With r²SCAN, we obtain for LuGe2 (Cmcm) a shear modulus of 53 GPa and a Young's modulus of 130 GPa.

Calculations on Cl in an interstitial position (Cl_i) in tetraarsenic pentasulfide (As4S5) (P21/m) with r²SCAN+rVV10, against HSE06's band edges yield a defect's donor level, below the conduction-band bottom of 1.41 eV, a defect's acceptor level, above the valence-band top of 1.18 eV and a defect's deepest level, from the nearer band edge of 1.18 eV.